Task: estimate the r2SCAN meta-GGA result for KErO2 (space group R-3m).
Answer: Fröhlich polaron constant α of conduction electrons 2.70, electron-polaron binding energy Eb 176 meV, electron polaron effective mass 1.2 m0, hole Fröhlich parameter αh 4.22, hole-polaron binding energy Eb 279 meV and hole polaron effective mass 6.2 m0

Task: estimate the r2SCAN meta-GGA result for YSc3S6 (yttrium scandium sulfide) (space group P21/m) (at a temperature of 600 K).
Answer: median speed of heat-carrying phonons along the lowest-κ direction 1.6 km s⁻¹ and median τ of heat-carrying phonons along the direction of lowest κ 2.5 ps

Q: What does r²SCAN+U give for Co5AlO8 (cobalt aluminum oxide) (space group R-3m) (at a temperature of 300 K)?
A: The phonon thermal conductivity in the a direction inside one 100 nm grain is 22 W/(m·K), the lattice contribution to the thermal conductivity along b within one grain of size 100 nm is 22 W/(m·K) and the c-axis lattice thermal conductivity of a single 100 nm grain is 21 W/(m·K).

Q: What does r2SCAN meta-GGA give for YBiF6 (yttrium bismuth fluoride) (space group Fm-3m) (remark: without LO-TO splitting)?
A: The ω_max(Γ) is 572 1/cm.

Q: What does HSE06 with spin–orbit coupling give for p-type conduction in BaC2S2O6F6 (space group C2/c) (remark: The holes are so heavy that they may hop rather than move in bands, which the calculation assumes)?
A: The S at carrier concentration 1e+18 cm⁻³ and T = 900 K is 822 uV/K, the S at carrier concentration 1e+19 cm⁻³ and T = 900 K is 623 uV/K, the S at carrier concentration 1e+20 cm⁻³ and T = 900 K is 424 uV/K and the S at carrier concentration 1e+21 cm⁻³ and T = 900 K is 224 uV/K.

Task: estimate the r2SCAN meta-GGA result for RuPSe (space group P21/c).
Answer: cell volume per atom 16.4 A^3/atom

Q: What does r²SCAN+U give for orthorhombic perovskite YCoO3?
A: The specific heat capacity at 300 K is 0.481 J/g·K.

Q: What does r²SCAN+U give for Ba3Mn2ScO9 (barium manganese scandium oxide) (space group P63/mmc) (at a temperature of 600 K)?
A: The κph is 2.1 W/(m·K), the isotopically pure lattice thermal conductivity is 2.1 W/(m·K), the lattice thermal conductivity at a grain size of 100 nm is 1.7 W/(m·K), the thermal diffusivity due to phonons is 0.70 mm²/s, the volumetric heat capacity at constant volume is 2.95 MJ/(m³ K) and the heat-capacity-weighted phonon–phonon linewidth in per cent of frequency is 4.7.